Li5CrBr4Cl4 (Cmmm) by r2SCAN+U => largest spin moment within a sphere 2.82 μB
Tl2CaPaTe4 (P2/m) by r2SCAN+rVV10 => largest spin moment within a sphere 0.95 μB
K3Sc2NpTe6 (C2/m) by r2SCAN+rVV10 => largest spin moment within a sphere 3.82 μB
Rb2AmCl6 (I4/m) by r2SCAN+rVV10 => largest spin moment within a sphere 5.07 μB
HfTi3Bi (C2/m) by r2SCAN => largest spin moment within a sphere 0.89 μB
NbCoPt2 (Pmmn) by r2SCAN => largest spin moment within a sphere 1.79 μB
RbCeTe2 (R-3m) by r2SCAN+rVV10 => largest spin moment within a sphere 1.04 μB
Fr2NaPbF6 (Fm-3m) by r2SCAN => largest spin moment within a sphere 0.17 μB